Relaxed structures from a DFT study of Mn on Al's site at the As core of the 30° Shockley partial in AlAs (F-43m)

They can include metastable forms and reference structures, such as a clean host or a free molecule. Learned potentials proposed many of the starting structures, and made any amorphous part.

The defect in the dipole's cell (Al287As288Mn, charge -3, net moment 5 μB), relaxed in r2SCAN:
576
Lattice="21.4726 -19.6914 0.9582 20.3661 19.6914 -0.876 0 0 16.0645" pbc="T T T"
As 12.509 9.407 -0.389
Al 14.843 10.219 -0.262
Al 28.775 10.248 -0.301
As 17.209 6.126 -0.22
As 24.188 6.134 -0.177
Al 19.529 6.942 -0.18
Al 26.499 6.953 -0.228
As 19.512 9.404 -0.188
As 26.469 9.405 -0.226
Al 21.833 10.224 -0.178
As 14.872 12.687 -0.23
Al 17.205 13.504 -0.15
Al 24.157 13.507 -0.16
Al 24.255 3.678 -0.125
As 21.838 12.682 -0.136
As 17.262 15.964 -0.057
As 24.18 15.962 -0.074
Al 19.594 16.801 -0.028
Al 26.905 -2.862 0.216
Al 13.024 -2.907 0.279
As 31.691 -3.596 0.367
Al 10.755 -6.298 0.478
Al 31.671 -6.084 0.467
As 10.786 -3.901 0.499
As 8.406 -7.01 0.613
Al 6.126 -2.882 0.748
Al 34.046 -2.82 0.828
As 6.138 -0.425 0.988
Al 3.906 0.432 1.013
As 41.226 -0.426 1.081
Al 38.945 0.411 1.139
As 34.211 -0.375 1.231
As 4.228 2.884 1.224
Al 6.614 3.643 1.297
As 6.656 6.122 1.382
Al 34.543 3.751 1.486
As 34.585 6.198 1.529
Al 9.004 6.918 1.535
As 11.429 2.779 1.621
As 32.234 3.024 1.639
Al 11.344 10.256 1.596
Al 13.743 3.644 1.745
As 13.699 6.119 1.686
Al 29.955 7.012 1.663
As 29.942 9.45 1.686
As 9.583 -0.647 1.843
Al 27.721 3.686 1.828
As 20.708 6.133 1.834
As 27.662 6.144 1.774
Al 16.025 6.938 1.774
Al 23.023 6.95 1.83
As 16.018 9.405 1.758
As 22.996 9.406 1.826
Al 18.345 10.221 1.818
Al 25.312 10.227 1.79
As 25.307 12.678 1.83
As 30.081 -0.427 1.916
As 18.457 2.858 1.866
As 25.419 2.86 1.89
Al 20.768 3.674 1.888
As 18.361 12.683 1.859
Al 20.686 13.507 1.881
As 16.34 -0.425 2.032
As 23.259 -0.421 2.034
Al 11.811 0.337 1.966
Al 18.619 0.402 2.018
Al 25.56 0.404 2
As 20.728 15.965 1.97
Al 23.049 16.804 1.953
As 18.744 -16.817 2.216
Al 21.063 -15.985 2.18
Al 21.14 -6.148 2.247
As 21.084 -3.692 2.175
Al 16.445 -2.877 2.189
Al 23.396 -2.876 2.176
As 21.139 -13.524 2.251
Al 16.528 -12.689 2.315
Al 23.466 -12.706 2.26
As 16.533 -10.237 2.34
As 23.491 -10.244 2.281
Al 18.846 -9.42 2.288
Al 25.822 -9.435 2.326
As 18.826 -6.965 2.269
As 25.813 -6.972 2.291
Al 14.198 -6.18 2.343
As 14.169 -3.739 2.286
As 28.097 -3.688 2.264
Al 30.42 -2.83 2.303
Al 32.212 0.671 2.304
Al 28.14 -6.148 2.36
As 30.493 -10.284 2.457
Al 11.908 -9.475 2.463
As 11.908 -7.05 2.483
As 32.838 -6.949 2.507
Al 9.597 -3.032 2.454
Al 7.254 -6.187 2.639
Al 35.181 -6.163 2.726
As 7.262 -3.748 2.714
As 35.236 -3.7 2.819
Al 37.591 -2.889 2.92
Al 7.539 0.326 2.932
As 2.76 -0.423 2.99
Al 0.498 0.421 3.042
As 37.806 -0.434 3.134
Al 35.509 0.37 3.229
As 7.825 2.787 3.297
As 35.658 2.852 3.454
Al 10.204 3.559 3.582
As 10.181 6.061 3.567
Al 33.431 7.013 3.558
As 12.512 9.411 3.628
Al 31.142 3.833 3.68
As 31.103 6.265 3.672
Al 12.506 6.925 3.672
Al 28.783 10.257 3.71
As 14.954 2.851 3.798
As 28.888 2.865 3.825
As 17.214 6.133 3.797
As 24.191 6.138 3.838
Al 19.535 6.947 3.837
Al 26.501 6.965 3.786
As 19.517 9.407 3.827
As 26.474 9.418 3.788
Al 14.845 10.226 3.755
Al 21.838 10.229 3.838
As 14.869 12.696 3.788
As 21.944 2.858 3.909
Al 17.269 3.67 3.858
Al 24.25 3.679 3.889
As 21.847 12.687 3.877
Al 17.204 13.508 3.871
Al 24.166 13.516 3.852
As 24.203 15.97 3.929
As 19.782 -0.417 4.045
As 26.695 -0.419 4.039
Al 15.148 0.392 4.01
Al 22.08 0.402 4.027
Al 28.995 0.387 3.961
As 17.259 15.969 3.971
Al 19.594 16.803 3.997
As 12.874 -0.441 4.067
As 22.206 -16.809 4.18
Al 17.595 -15.997 4.24
Al 24.549 -15.984 4.192
As 17.605 -3.692 4.21
As 24.579 -3.697 4.205
Al 19.906 -2.872 4.172
Al 26.898 -2.866 4.24
As 17.669 -13.533 4.307
As 24.624 -13.52 4.268
Al 19.985 -12.708 4.269
Al 26.97 -12.728 4.335
As 26.997 -10.253 4.345
As 20.004 -10.247 4.292
Al 22.325 -9.429 4.287
As 22.311 -6.969 4.262
Al 24.633 -6.154 4.285
Al 17.658 -6.146 4.277
Al 12.984 -2.893 4.266
Al 15.374 -9.421 4.362
Al 29.333 -9.433 4.442
As 15.354 -6.974 4.354
As 29.344 -6.95 4.391
As 31.703 -3.59 4.379
As 13.064 -10.237 4.471
Al 10.738 -6.205 4.48
Al 31.674 -6.083 4.481
As 10.72 -3.779 4.481
As 8.413 -6.994 4.625
Al 6.154 -2.868 4.756
Al 34.081 -2.853 4.832
As 6.232 -0.41 4.9
Al 32.278 0.671 4.893
Al 3.971 0.422 4.97
As 41.207 -0.424 5.131
Al 38.915 0.408 5.186
As 4.248 2.878 5.225
As 34.411 -0.445 5.27
Al 6.635 3.632 5.298
As 6.664 6.116 5.383
Al 34.564 3.757 5.484
As 34.595 6.203 5.54
Al 9.01 6.914 5.546
Al 11.345 10.257 5.613
As 11.431 2.805 5.662
As 32.276 3.001 5.659
As 13.704 6.129 5.707
Al 29.952 7.036 5.696
As 29.939 9.477 5.712
As 9.458 -0.555 5.767
Al 13.745 3.656 5.777
Al 27.714 3.697 5.817
As 27.662 6.157 5.787
Al 16.031 6.944 5.792
Al 23.026 6.953 5.846
As 16.024 9.41 5.773
As 23 9.411 5.842
Al 18.351 10.226 5.833
Al 25.315 10.235 5.807
As 25.312 12.687 5.845
As 18.458 2.861 5.889
As 25.414 2.865 5.901
Al 20.771 3.674 5.909
As 20.71 6.134 5.852
As 18.373 12.687 5.873
Al 20.699 13.513 5.896
As 23.243 -0.423 6.049
As 30.274 -0.362 5.96
Al 11.643 0.35 6.039
Al 18.594 0.403 6.034
Al 25.533 0.407 6.025
As 20.756 15.972 5.982
Al 23.086 16.812 5.964
As 16.295 -0.414 6.058
As 18.738 -16.819 6.234
Al 21.06 -15.989 6.199
As 21.082 -3.694 6.19
Al 16.42 -2.868 6.205
Al 23.393 -2.877 6.193
As 21.139 -13.526 6.27
Al 16.535 -12.688 6.329
Al 23.467 -12.706 6.278
As 23.494 -10.242 6.298
Al 18.849 -9.42 6.304
Al 25.825 -9.428 6.339
As 18.828 -6.966 6.283
As 25.822 -6.962 6.306
Al 21.14 -6.15 6.263
As 14.124 -3.692 6.299
As 28.123 -3.665 6.277
Al 30.45 -2.793 6.315
As 16.539 -10.238 6.356
Al 14.177 -6.142 6.358
Al 28.151 -6.132 6.373
As 30.496 -10.287 6.469
Al 11.892 -9.408 6.486
As 11.87 -6.962 6.509
As 32.836 -6.949 6.523
Al 9.553 -2.85 6.468
Al 7.257 -6.17 6.651
As 7.269 -3.735 6.726
Al 35.179 -6.162 6.752
As 35.225 -3.699 6.86
Al 37.578 -2.882 6.946
Al 7.554 0.373 6.901
As 2.862 -0.416 6.994
Al 0.574 0.415 7.05
As 37.755 -0.423 7.189
Al 35.46 0.434 7.312
As 7.811 2.826 7.323
As 35.659 2.892 7.479
Al 10.191 3.581 7.612
As 10.179 6.079 7.587
Al 33.428 7.012 7.563
As 12.514 9.416 7.645
Al 31.119 3.769 7.67
As 31.112 6.218 7.675
Al 12.507 6.931 7.695
Al 28.781 10.284 7.731
As 14.948 2.857 7.823
As 28.853 2.889 7.83
As 17.214 6.135 7.816
Al 26.504 6.969 7.804
As 19.52 9.412 7.845
As 26.477 9.425 7.806
Al 14.849 10.225 7.772
As 14.878 12.692 7.802
Al 29.026 0.439 7.911
As 21.951 2.861 7.928
Al 17.266 3.671 7.88
Al 24.257 3.685 7.907
As 24.193 6.143 7.855
Al 19.536 6.95 7.854
Al 21.842 10.234 7.855
As 21.855 12.694 7.896
Al 17.212 13.507 7.883
Al 24.177 13.525 7.871
As 19.788 -0.418 8.045
As 26.728 -0.409 8.026
Al 15.09 0.398 8.049
Al 22.081 0.403 8.041
As 17.276 15.967 7.976
As 24.223 15.982 7.954
Al 19.612 16.803 8.005
As 12.79 -0.417 8.103
As 22.224 -16.811 8.19
Al 24.565 -15.992 8.198
As 17.597 -3.694 8.215
As 24.587 -3.691 8.218
Al 19.9 -2.873 8.183
Al 26.908 -2.86 8.248
Al 17.604 -15.989 8.262
As 17.673 -13.527 8.325
As 24.631 -13.526 8.28
Al 19.989 -12.705 8.286
Al 26.974 -12.725 8.337
As 20.009 -10.245 8.308
Al 22.329 -9.426 8.303
As 22.316 -6.966 8.277
Al 24.638 -6.151 8.299
Al 17.653 -6.147 8.287
Al 12.944 -2.862 8.306
As 26.998 -10.251 8.354
Al 15.37 -9.42 8.368
As 15.347 -6.972 8.352
As 29.342 -6.948 8.404
As 31.691 -3.596 8.398
As 13.056 -10.23 8.469
Al 29.332 -9.427 8.45
Al 10.7 -6.095 8.522
Al 31.671 -6.083 8.498
As 10.64 -3.639 8.539
As 8.405 -6.967 8.647
Al 6.186 -2.871 8.777
Al 34.046 -2.821 8.861
As 6.371 -0.414 8.927
Al 4.075 0.414 8.999
As 41.254 -0.426 9.123
Al 38.966 0.41 9.177
As 4.255 2.879 9.242
As 34.205 -0.376 9.265
Al 6.619 3.676 9.313
As 6.66 6.15 9.396
Al 34.543 3.752 9.514
As 34.587 6.199 9.549
Al 9.005 6.946 9.557
Al 11.348 10.265 9.63
As 11.401 2.795 9.683
As 32.234 3.024 9.669
As 13.698 6.122 9.727
Al 29.956 7.028 9.694
As 29.941 9.47 9.716
Al 13.725 3.643 9.802
As 27.665 6.153 9.804
Al 16.025 6.941 9.811
As 16.022 9.409 9.792
Al 25.317 10.241 9.825
As 30.079 -0.428 9.947
As 18.461 2.862 9.906
As 25.421 2.864 9.92
Al 20.771 3.678 9.923
Al 27.723 3.692 9.859
As 20.711 6.137 9.868
Al 23.026 6.957 9.863
As 23.002 9.414 9.859
Al 18.349 10.227 9.85
As 18.371 12.689 9.891
As 25.317 12.694 9.868
Al 20.698 13.515 9.912
As 16.334 -0.419 10.038
Al 18.615 0.404 10.031
Al 25.561 0.407 10.029
As 20.754 15.975 10.001
Al 23.085 16.815 9.983
As 23.26 -0.42 10.058
As 18.755 -16.818 10.248
Al 21.075 -15.99 10.211
As 21.084 -3.692 10.2
Al 16.415 -2.872 10.211
Al 23.397 -2.875 10.205
Al 11.636 0.344 10.156
As 21.146 -13.528 10.284
Al 16.53 -12.688 10.344
Al 23.473 -12.709 10.291
As 23.495 -10.246 10.313
Al 18.848 -9.42 10.317
As 18.827 -6.965 10.293
As 25.815 -6.972 10.322
Al 21.14 -6.148 10.275
As 14.125 -3.712 10.298
As 28.098 -3.688 10.296
Al 30.42 -2.83 10.334
Al 32.208 0.673 10.336
As 16.536 -10.236 10.365
Al 25.825 -9.436 10.354
Al 14.18 -6.151 10.362
Al 28.142 -6.148 10.391
As 30.494 -10.263 10.481
Al 11.888 -9.403 10.484
As 11.865 -6.955 10.501
As 32.841 -6.942 10.538
Al 7.263 -6.158 10.683
Al 9.577 -2.827 10.668
Al 35.185 -6.159 10.758
As 7.282 -3.72 10.767
As 35.24 -3.697 10.85
Al 37.596 -2.888 10.949
As 2.877 -0.411 10.995
Al 7.523 0.408 10.994
Al 0.58 0.414 11.059
As 37.808 -0.433 11.161
As 9.687 -0.505 11.302
Al 35.51 0.372 11.257
As 7.778 2.869 11.33
As 35.662 2.853 11.481
Al 10.168 3.619 11.625
As 10.166 6.11 11.588
Al 33.43 7.014 11.57
Al 31.142 3.833 11.709
As 31.102 6.265 11.698
Al 12.502 6.934 11.711
As 12.514 9.419 11.661
Al 28.784 10.261 11.746
As 14.953 2.844 11.837
As 17.214 6.136 11.832
Al 26.503 6.967 11.817
As 26.475 9.42 11.821
Al 14.846 10.231 11.788
As 14.872 12.7 11.82
As 21.947 2.858 11.941
As 28.887 2.864 11.855
Al 17.26 3.672 11.895
Al 24.252 3.68 11.921
As 24.192 6.138 11.869
Al 19.534 6.949 11.87
As 19.518 9.41 11.86
Al 21.838 10.231 11.871
As 21.848 12.69 11.912
Al 17.207 13.511 11.901
Al 24.168 13.519 11.89
Al 22.084 0.401 12.05
Al 28.992 0.386 11.991
As 17.264 15.972 11.999
As 24.206 15.976 11.976
Al 19.6 16.806 12.021
As 12.961 -0.439 12.094
As 19.789 -0.417 12.057
As 26.692 -0.419 12.07
Al 15.191 0.381 12.05
As 22.225 -16.813 12.209
Al 24.565 -15.994 12.216
As 17.602 -3.694 12.221
As 24.579 -3.698 12.235
Al 19.903 -2.871 12.193
Al 17.599 -15.997 12.269
As 17.671 -13.532 12.336
As 24.633 -13.527 12.297
Al 19.987 -12.708 12.298
As 20.006 -10.247 12.322
Al 22.327 -9.429 12.318
As 22.311 -6.969 12.292
Al 24.634 -6.156 12.316
Al 17.656 -6.146 12.298
Al 12.988 -2.856 12.32
Al 26.898 -2.868 12.271
Al 26.974 -12.72 12.361
As 26.999 -10.246 12.375
Al 15.374 -9.42 12.38
As 15.352 -6.974 12.36
As 29.345 -6.946 12.423
As 31.704 -3.588 12.41
As 13.063 -10.236 12.462
Al 29.335 -9.427 12.474
Al 31.675 -6.079 12.514
Al 10.736 -6.176 12.564
As 10.713 -3.748 12.623
As 8.415 -6.991 12.665
Al 6.161 -2.872 12.8
Al 34.082 -2.851 12.863
Al 32.275 0.672 12.923
As 6.286 -0.411 12.973
Al 4.014 0.418 13.042
As 41.226 -0.42 13.129
Al 38.928 0.41 13.202
As 34.409 -0.443 13.298
As 4.239 2.88 13.269
Al 6.606 3.672 13.336
As 6.657 6.145 13.424
Al 34.565 3.757 13.509
As 11.363 2.799 13.637
As 34.593 6.202 13.557
Al 9.008 6.928 13.584
Al 11.345 10.262 13.646
As 32.276 3.002 13.688
As 13.694 6.107 13.737
Al 29.95 7.023 13.726
As 29.941 9.459 13.741
Al 13.681 3.619 13.794
Al 27.712 3.69 13.848
As 27.659 6.149 13.818
Al 16.017 6.935 13.824
As 16.018 9.404 13.805
Al 25.308 10.221 13.841
As 18.463 2.858 13.918
As 25.412 2.861 13.933
Al 20.771 3.674 13.94
As 20.709 6.132 13.883
Al 23.023 6.948 13.878
As 22.992 9.403 13.875
Al 18.345 10.221 13.865
As 18.366 12.683 13.905
As 25.297 12.668 13.884
Al 20.69 13.509 13.928
As 30.271 -0.362 13.992
Mn 11.469 0.268 14.009
As 20.739 15.968 14.015
Al 23.062 16.809 14
As 16.363 -0.426 14.08
As 23.237 -0.425 14.08
Al 18.634 0.402 14.063
Al 25.529 0.403 14.057
Al 21.067 -15.99 14.226
As 21.079 -3.693 14.216
Al 16.442 -2.878 14.23
Al 23.391 -2.878 14.222
As 18.743 -16.818 14.264
As 21.142 -13.527 14.299
Al 23.471 -12.708 14.306
As 23.495 -10.243 14.329
Al 18.847 -9.419 14.332
As 18.824 -6.965 14.309
As 25.822 -6.964 14.34
Al 21.137 -6.149 14.291
As 14.159 -3.724 14.314
As 28.122 -3.667 14.31
Al 30.45 -2.793 14.347
Al 16.534 -12.686 14.356
As 16.536 -10.236 14.38
Al 25.827 -9.431 14.374
Al 14.198 -6.165 14.382
Al 28.151 -6.133 14.407
As 30.495 -10.276 14.506
Al 11.908 -9.471 14.498
As 11.913 -7.047 14.512
As 32.836 -6.945 14.556
Al 7.243 -6.205 14.691
Al 9.547 -2.988 14.698
Al 35.179 -6.16 14.783
As 7.233 -3.774 14.782
As 35.224 -3.697 14.89
Al 37.577 -2.88 14.974
As 2.819 -0.417 15.018
Al 0.542 0.418 15.07
Al 7.325 0.378 15.085
As 37.756 -0.42 15.204
Al 35.46 0.437 15.337
As 9.485 -0.627 15.384
As 7.765 2.825 15.351
As 35.656 2.897 15.509
Al 10.178 3.555 15.598
As 10.165 6.064 15.624
Al 33.434 6.987 15.593
Al 31.118 3.762 15.702
As 31.112 6.208 15.706
Al 12.496 6.919 15.717
As 14.94 2.828 15.832
Al 29.023 0.435 15.944
As 28.851 2.884 15.863
Al 17.251 3.66 15.901
As 21.95 2.857 15.959
As 12.919 -0.502 16.055
As 19.794 -0.42 16.092
As 26.724 -0.411 16.059
Al 15.153 0.362 16.061
Al 22.085 0.4 16.08
As 22.213 -16.81 16.226
Al 24.553 -15.987 16.237
As 17.61 -3.699 16.248
Al 19.909 -2.874 16.217
Al 17.603 -15.987 16.291
As 24.627 -13.523 16.315
Al 19.986 -12.703 16.315
As 20.004 -10.242 16.339
Al 22.326 -9.426 16.334
As 22.311 -6.965 16.308
Al 17.661 -6.151 16.321
Al 24.635 -6.152 16.332
As 24.583 -3.692 16.25
As 17.669 -13.524 16.355
Al 26.972 -12.727 16.386
As 26.997 -10.253 16.396
Al 15.374 -9.431 16.401
As 15.358 -6.983 16.387
As 29.341 -6.95 16.441
As 13.067 -10.265 16.497
Al 29.332 -9.431 16.491
